First-principles data

When CoMg14CaO16 (P4/mmm) (absolute temperature 300 K) is calculated with r²SCAN+U, the median heat-carrier MFP is 160 nm, the median group velocity vg of the heat carriers is 5.8 km/s and the τ_median of heat-conducting phonons is 28 ps.
We ran r²SCAN+U on VCrO3 (R3c) (absolute temperature 600 K) and found that its median heat-carrier MFP is 23 nm, its median group velocity vg of the heat carriers is 4.3 km/s and its τ_median of heat-conducting phonons is 4.3 ps.